Calculated properties

crystal; space group; system; method; remark; result
Ti3Si4C7; R3m, rhombohedral; Al dopant on a Si site (Al(Si)) (site 4 of 4), x_Al = 25%; HSE06; doubtful; "total spin moment per cell 0.375 μ_B; highest spin moment of any atom 0.204 μ_B"
Hf2MoRu; P4/mmm, tetragonal; -; r2SCAN; -; ΔE_f -0.4 eV per atom
RuNiCuAl3; P3m1, trigonal; -; LDA; -; D(E) averaged from about 0.4 eV below to about 0.4 eV above E_F 0.457 states/eV per atom
Ca6Mg5Al; C2/m, monoclinic; Sn dopant on a Mg site (Sn(Mg)) (site 1 of 3), 1 in every 10 substituted; PBEsol; -; "unit-cell parameter a 9.479 Å; cell length b 16.35 Å; unit-cell parameter c 5.430 Å; average nearest-neighbor distance at the 14-coordinate dopant site 3.564 Å; per-atom volume change ΔV/V_0 -1.233 %"
LaScNi2Ga2; P-3m1, trigonal; -; PBEsol; -; lowest optical phonon frequency at Γ (imaginary shown as negative) 76.56 cm^-1
BaMnN3; Cmcm, orthorhombic; (1 0 0) surface, 8.3-Å-thick slab; BEEF-vdW; -; calculated band gap E_g 0.0 eV
AuCu3-type YbSn3; -; (1 1 1) surface, 10.7-Å-thick slab; r²SCAN+D3(BJ); doubtful: it includes the strain energy of another functional's geometry; γ_surf 0.7 J/m^2
Sc6Te3S2; C2, monoclinic; -; PBEsol; doubtful: the cell and its end members may not have kept one structure; Sc6S5–Sc6Te5 mixing energy (C2/m endmembers as reference) 26.45 meV per atom
In5S8; I-4m2; Cd substituting for In (4-fold site), 1 in 10; OFR2; doubtful: it includes the strain energy of another functional's geometry; ΔE_sub 1.1 eV
WRuB4; P-6m2; (11-20) surface, 4.4 Å film; PBEsol+DMFT; -; calculated band gap E_g 0.0 eV
TaSnPt2Se8; Pm, monoclinic; -; r2SCAN; -; D(E) averaged from about 0.4 eV below to about 0.4 eV above E_F 0.244 states/eV per atom
SrCuO2; -; thin (100)-oriented layer, film thickness ~9 Å; optB88-vdW; -; work function Φ 2.4 eV
Pd3Au; I4/mmm, tetragonal; neutral Au-on-Pd antisite (Au(Pd)) (site 2 of 2), 32-atom host supercell; r²SCAN+SOC; -; D(E) averaged from about 0.4 eV below to about 0.4 eV above E_F 1.303 states/eV per atom
YTiIr2Al; I-4m2, tetragonal; (1 0 0) surface, 8.0-Å-thick slab; LDA; doubtful: it includes the strain energy of another functional's geometry; γ_surf 2.1 J/m^2
Li2TlAsI6; -; thin (11-20)-oriented layer, ca. 11 Å thick, in the ordered crystal's own setting; HSE12; -; ionization potential (IP) 6.6 eV
BaTlSb; P63mc, hexagonal; -; PET-OMat-S (machine-learned potential); -; mean atomic volume 40 Å^3/atom
In2Ga5Sb7; Cm, monoclinic; Si dopant on a Sb site (Si(Sb)) (site 3 of 7), 1 in every 21 substituted; r2SCAN; doubtful; ΔE_sub 0.9 eV
Mn3CoSi4; R3, rhombohedral; Fe dopant on a Co site (Fe(Co)), 1 in every 4 substituted; PBEsol; -; "D(E) averaged from about 0.4 eV below to about 0.4 eV above E_F 0.829 states/eV per atom; spin polarisation in the vicinity of the Fermi level -8.92 %; total spin moment per cell 6.969 μ_B; highest spin moment of any atom 0.644 μ_B"
ordered In0.375Ga0.625P; Cm, monoclinic; neutral P-on-Ga antisite (P(Ga)) (site 2 of 5), pure-element reservoirs, 48-atom supercell; optB88-vdW; doubtful: it includes the strain energy of another functional's geometry; ΔE_f 2.7 eV
ZrCo2P2; I4/mmm, tetragonal; (1 0 0) surface, 5.5-Å-thick slab; PBEsol+DMFT; -; "largest persistent d-electron local moment in the paramagnet 0.179 μ_B; highest instantaneous on-site magnetic moment of the d electrons 1.375 μ_B; quasiparticle mass enhancement 1.276"
Au2Ag8In; C2/m, monoclinic; (0 0 1) surface, 12.5-Å-thick slab; AM05; -; work function Φ 4.0 eV
La4Pt; I4/m; Zn substituting for Pt, 1 in 5; PBEsol; -; ΔE_sub 1.4 eV
Fe2CoPt3; Cmmm; (010) surface, 11.4 Å film; SevenNet-0 (machine-learned potential); -; γ_surf 1.4 J/m^2
Ba2MgAs2; Cmc21, orthorhombic; (1 0 0) surface, 4.5-Å-thick slab; r2SCAN; -; calculated band gap E_g 1.3 eV